Simulation summary

Within HSE06-D3(BJ)//r2SCAN+rVV10, the reaction Pb(acac)* + F* → Pb vacancy + PbF(acac)(g) at a top Pb atom (originally bonded to 7 F) on β-PbF2 (111) facet (surface area of 1.35 nm² per cell) (remark: not checked against measurements; the vacancy's form may be peculiar to r2SCAN+rVV10) is found to have a ΔE_des of the etch product of 2.73 eV.